Simulation summary

r2SCAN run on amorphous In-Ga-Zn oxide (In:Ga:Zn = 2:1:3), O atom (bonded to 2 In, 1 Ga and 1 Zn; to 2 In and 1 Zn without the defect; 2.82 Å from the defect) at interstitial H (charge -1; as a hydroxyl; nearest metals Zn at 2.3 Å, In at 2.5 Å, Zn at 2.6 Å, In at 2.8 Å and In at 2.8 Å) (remark: not checked against measurements; a learned potential made the glass; it may ionize in a larger cell; metals trap two of the electrons, and in HSE06 such forms are almost never as stable as charge +1; without the cell's charged background, about 0.2 eV higher per unit of positive charge; with the core hole its sign may differ) finished: initial-state O 1s binding-energy shift (relative to its element's mean in the defect-free film) = 0.06 eV, initial-state O 1s binding-energy shift (relative to the same atom without the defect) = 0.04 eV